Computed values

At the r2SCAN ΔSCF on r2SCAN+rVV10 geometries level, a Br atom (bonded to H, and to Al of the surface; donating an H bond to F) of intact adsorbed HBr on AlN(0001) with 0.75 F per top-layer Al atom (surface concentration Γ = 1.00 nm⁻²) (remark: not checked against measurements; the slab has an unscreened polarization field; at best metastable, as a reacted form is lower; a bond of the surface opens) shows a Br 3d5/2 core-level shift (CLS) from the line of Br bound to H in gas-phase HBr of -0.52 eV, a Br 3d5/2 BE shift, initial-state part (reference: Br bonded to H in gas-phase HBr) of 1.41 eV and a Br 3d5/2 core-level shift minus its initial-state part, relative to Br bonded to H in gas-phase HBr of -1.93 eV.
According to PBEsol ΔSCF on r2SCAN+rVV10 geometries, a Br atom (bonded to Hf of the surface) of reacted HBr (split into Br (on Hf) and H (on O)) on bare amorphous HfO2 (coverage 0.84 per nm²) (remark: not checked against measurements; one small patch, and a learned potential made the glass; other products may be lower) has a Br 3d5/2 core-level shift (CLS) from the line of Br bound to H in gas-phase HBr of -3.43 eV.
According to r2SCAN ΔSCF on r2SCAN+rVV10 geometries, a Br atom (bonded to Ti, and to 2 Mo of the surface; one of 2 alike) of intact adsorbed TiBr4 on bare Mo(110) (coverage 0.89 per nm²) (remark: not checked against measurements; partly dissociated, with a bond stretched by over 18%; at best metastable, as a reacted form is lower) has a Br 3d5/2 binding energy shift relative to Br bonded to Ti in gas-phase TiBr4 (work function of the adsorbate-free surface added) of -1.68 eV, a Br 3d5/2 BE shift, initial-state part (adsorbate-free surface WF added, reference: Br bonded to Ti in gas-phase TiBr4) of 0.60 eV and a Br 3d5/2 BE shift due to final-state effects, referenced to Br bound to Ti in TiBr4 vapor (WF of the adsorbate-free surface added to the BE) of -2.28 eV.
According to RPBE ΔSCF on r2SCAN+rVV10 geometries, a Br atom (bonded to Ti) of intact adsorbed TiBr4 on O(2×2)/Ru(0001) surface with hcp-site O at 1/4 ML coverage (surface concentration Γ = 0.99 nm⁻²) (remark: not checked against measurements; partly dissociated, with a bond stretched by over 18%; at best metastable, as a reacted form is lower; a bond of the surface opens) has a Br 3d5/2 binding energy shift relative to Br bonded to Ti in gas-phase TiBr4 (work function of the adsorbate-free surface added) of -2.53 eV.